DFT results

PBEsol on HSE06 geometries gives a vanadium-on-Ti substitution in anatase (TiO₂) (charge 0, spin 1/2, about Cs symmetry, nucleus: Ti with 6 O at 1.90 to 1.99 Å, 3.01 Å from the atom with the most spin, mean of 2 alike) (remark: not checked against measurements) a ⁴⁷Ti quadrupolar coupling constant of 5.57 MHz.